First-principles data

According to LDA (VWN), cubic MgAgSn [F4̄3m] has a density of states N(E) averaged over approximately EF ± 0.2 eV of 0.360 states/eV per atom and an average band velocity magnitude at EF of 9.769 10⁵ m/s. At the r²SCAN level, rhombohedral Al₅N₂As₂Sb [R3m] (remark: doubtful) shows a density of states N(E) averaged over approximately EF ± 0.2 eV of 0.062 states/eV per atom. At the r²SCAN level, TiNbGe2Si2 [C2] shows a density of states N(E) averaged over approximately EF ± 0.2 eV of 0.282 states/eV per atom, a direction-averaged Drude plasma frequency of 4.193 eV and a ⟨ρλ⟩ (orientational average) of 20.86 10⁻¹⁶ Ω m². At the r²SCAN level, tetragonal Ti₂SiAsTe₂ [P4̄m2] shows a density of states N(E) averaged over approximately EF ± 0.2 eV of 0.326 states/eV per atom. At the HSE06 level, cubic ScCu₄Cd [F4̄3m] (biaxial ε∥ = -2.4%, (110) plane) shows a density of states N(E) averaged over approximately EF ± 0.2 eV of 0.382 states/eV per atom, an elastic strain energy of 11.57 meV per atom and an average of the two in-plane principal stresses (tension taken as positive) of -5.385 GPa. At the HSE06 level, rhombohedral Sr₂Au₃Ge [R3̄m] shows a density of states N(E) averaged over approximately EF ± 0.2 eV of 0.408 states/eV per atom. According to r²SCAN, gamma-CuTi-type TiAg has a density of states N(E) averaged over approximately EF ± 0.2 eV of 0.404 states/eV per atom. According to HSE06, Cu2GeTe3 [Imm2] (-1% biaxial strain in the (010) plane) has a density of states N(E) averaged over approximately EF ± 0.2 eV of 0.058 states/eV per atom, an elastic strain energy of 1.727 meV per atom and an average of the two in-plane principal stresses (tension taken as positive) of -1.048 GPa. According to PBEsol, hexagonal NbRuCu [P6₃/mmc] (using the NbRuIr cell parameters) has a density of states N(E) averaged over approximately EF ± 0.2 eV of 0.854 states/eV per atom, a direction-averaged Drude plasma frequency of 3.263 eV, an in-plane Drude plasma frequency of 3.153 eV, a bare c-axis plasma frequency ωp,c of 3.470 eV, a ⟨ρλ⟩ (orientational average) of 14.79 10⁻¹⁶ Ω m² and a resistivity–mean free path product in the basal plane of 16.40 10⁻¹⁶ Ω m². At the PBEsol level, tetragonal CaTaIr [P4/nmm] (using the CaHfIr cell parameters) shows a density of states N(E) averaged over approximately EF ± 0.2 eV of 0.656 states/eV per atom, a direction-averaged Drude plasma frequency of 3.885 eV, an in-plane Drude plasma frequency of 4.569 eV, a bare c-axis plasma frequency ωp,c of 1.876 eV, a ⟨ρλ⟩ (orientational average) of 15.97 10⁻¹⁶ Ω m² and a resistivity–mean free path product in the basal plane of 11.50 10⁻¹⁶ Ω m². According to LDA, orthorhombic HfTaNbC₂ [Imm2] (biaxial ε∥ = +1%, (001) plane) has a density of states N(E) averaged over approximately EF ± 0.2 eV of 0.322 states/eV per atom. According to HSE06, Mg4RhZn [P4/mmm] has a density of states N(E) averaged over approximately EF ± 0.2 eV of 0.281 states/eV per atom. At the PBEsol level, tetragonal MnPd₅P [P4/mmm] shows a density of states N(E) averaged over approximately EF ± 0.2 eV of 0.288 states/eV per atom, a spin polarisation near the Fermi level of 48.50 %, a GH of 71.65 GPa, a Young's modulus (Voigt–Reuss–Hill average) of 190.7 GPa, an elastic constant C11 of 265.6 GPa and an elastic constant C12 of 171.1 GPa. At the LDA level, tetragonal Pd₅Al [P4/mmm] shows a density of states N(E) averaged over approximately EF ± 0.2 eV of 1.143 states/eV per atom. At the r²SCAN level, tetragonal ZrMo₂NbN₄ [P4/mmm] (using the ZrTi₂NbN₄ cell parameters) shows a density of states N(E) averaged over approximately EF ± 0.2 eV of 0.616 states/eV per atom. At the r²SCAN level, trigonal ZrV₂S₃Se₃ [P3m1] shows a density of states N(E) averaged over approximately EF ± 0.2 eV of 0.456 states/eV per atom, a spin polarisation near the Fermi level of 77.55 % and a largest atomic spin magnetic moment of 1.357 μB.